Calculated properties

| crystal | space group | theory | volume at 300 K with vibrations by PBEsol [Å³ per atom] |
|---|---|---|---|
| tetragonal Dy2 In1 Tl5 | P4/mmm | PBEsol, at 300 K with vibrations | 25.59 |
| trigonal Ga3 Tm2 Zn1 | P3m1 | PBEsol, at 300 K with vibrations | 18.93 |
| HgPb5Bi2 | I4/mmm | PBEsol, at 300 K with vibrations | 30.29 |
| orthorhombic Ge5 Pd3 Yb2 | Ibam | PBEsol, at 300 K with vibrations | 18.38 |